Q: What does r2SCAN+rVV10 give for amorphous Si0.92Zr0.08O2 (remark: a learned potential made the glass)?
A: The mass density is 2.435 g/cc, the tensile modulus is 65.6 GPa, the average number of nearest neighbors per cation is 4.07, the average bond length is 1.655 angstrom and the ΔE_f is -3.01 eV per atom.

Q: What does r2SCAN+rVV10 give for amorphous B0.31C0.64H0.05 (2.621 g/cm3) (remark: a learned potential made the glass)?
A: The tensile modulus is 402 GPa, the ⟨CN⟩ is 3.86, the average bond length is 1.579 angstrom, the ΔE_f is 0.448 eV per atom and the pressure is 6.7 GPa.

Task: estimate the r2SCAN+rVV10 result for amorphous SnO2-Ga2O3-ZnO (39.5 mol% ZnO and 19.8 mol% Ga2O3, balance SnO2) (remark: a learned potential made the glass).
Answer: mass density 5.964 g/cc, tensile modulus 108 GPa, average number of nearest neighbors per cation 5.01, average bond length 1.995 angstrom and ΔE_f -1.78 eV per atom

Task: estimate the DFT-r2SCAN result for amorphous HfO2-Al2O3-TiO2-ZrO2 (18.3 mol% Al2O3, 7.1 mol% TiO2 and 7.1 mol% ZrO2, balance HfO2) (remark: a learned potential made the glass).
Answer: static dielectric constant 16.9

Q: What does DFT-r2SCAN give for amorphous La2O3/Y2O3-doped ZrO2 (12.3 mol% La2O3 and 11.1 mol% Y2O3) (remark: a learned potential made the glass)?
A: The static dielectric constant is 23.9.

Q: What does DFT-r2SCAN give for amorphous Al2O3-TiO2 (49.6 mol% TiO2, balance Al2O3) (remark: a learned potential made the glass)?
A: The static dielectric constant is 14.7.

Task: estimate the DFT-HSE06 result for amorphous Y2O3-doped SiO2 (9.9 mol% Y2O3) (remark: a learned potential made the glass).
Answer: calculated band gap E_g including band-tail states 5.93 eV

Task: estimate the r2SCAN with HSE06's shift result for amorphous ZnO-HfO2-Al2O3 (26.2 mol% HfO2 and 4.7 mol% Al2O3, balance ZnO) (remark: a learned potential made the glass).
Answer: n(633 nm) 1.991

Task: estimate the DFT-r2SCAN result for amorphous Co80B20 (remark: a learned potential made the glass).
Answer: mass density 8.385 g/cc, ⟨CN⟩ 12.1, average bond length 2.394 angstrom and ΔE_f 0.0409 eV per atom

Q: What does r2SCAN with HSE06's shift give for amorphous Al0.75Ba0.25O1.07N0.2 (remark: a learned potential made the glass)?
A: The calculated band gap energy by the Tauc method is 4.61 eV and the n(633 nm) is 1.764.

Q: What does DFT-r2SCAN give for amorphous Fe78Ni12Ta10 (remark: a learned potential made the glass)?
A: The mass density is 9.131 g/cc, the ⟨CN⟩ is 12.7, the average bond length is 2.617 angstrom and the ΔE_f is 0.106 eV per atom.

Task: estimate the r2SCAN with HSE06's shift result for amorphous Ti0.78Si0.22O2 (remark: a learned potential made the glass).
Answer: calculated band gap energy by the Tauc method 4.11 eV and n(633 nm) 2.189